Calculated properties

At the r2SCAN+rVV10 level, a single Ir adatom on monolayer h-BN (remark: functionals disagree on its spin) shows a closest B separation at the diffusion saddle point (lowest-barrier hop) of 2.17 Å, an adatom height at the transition state of the easiest hop, relative to the clean surface's outermost atom of 2.22 Å, an atoms-in-molecules (AIM) charge at the saddle point of the minimum-barrier hop of -0.05 e and an adatom local spin magnetic moment, magnitude, by Hirshfeld analysis at the saddle of the minimum-barrier hop of 2.67 μB.